DFT results

With rev-vdW-DF2, we obtain for the band of the bend of OH bonded to Si (mixed with the Si-O stretch of OH bonded to Si; the 2nd highest in wavenumber of 3 such; 2 modes per cell) on a-SiO$_2$ (4.1 OH/nm²) (simulation cell of 1.5 nm²) (remark: such values missed their lab check in r2SCAN+rVV10; one small patch, and a learned potential made the glass) an intensity-weighted average harmonic wavenumber of 971 cm⁻¹.